1. hexagonal WTeO6 (space group P6/mmm), +2.4% biaxial strain in the (11-20) plane: r2SCAN meta-GGA mean in-plane stress, positive in tension 10.34 GPa
2. tetragonal Sr2CuPd3P4 (space group P-4m2), +3% biaxial strain in the (001) plane, other dimensions held: GGA-PBEsol mean in-plane stress, positive in tension 6.095 GPa
3. rhombohedral CoAg (space group R-3m), -0.8% biaxial strain in the (0001) plane: DFT-LDA mean in-plane stress, positive in tension -3.095 GPa
4. rhombohedral CaPd4O8 (space group R-3m), -3% biaxial strain in the (0001) plane: r2SCAN meta-GGA mean in-plane stress, positive in tension -7.292 GPa
5. tetragonal holmium polonide (space group I4/mmm), +3% biaxial strain in the (001) plane: GGA-PBEsol (remark: doubtful) mean in-plane stress, positive in tension 2.860 GPa
6. Rb2K2AuBr2Cl (space group P2/m), +3.6% biaxial strain in the (001) plane: GGA-PBEsol mean in-plane stress, positive in tension 0.588 GPa
7. Ti3Cu4 (space group I4/mmm), +2.4% biaxial strain in the (001) plane, other dimensions held: GGA-PBEsol (remark: doubtful) mean in-plane stress, positive in tension 7.371 GPa
8. monoclinic ordered Cd0.8Hg0.2S0.8Te0.2 (space group Cm), +1.6% biaxial strain in the (001) plane, other dimensions held: GGA-PBEsol mean in-plane stress, positive in tension 1.852 GPa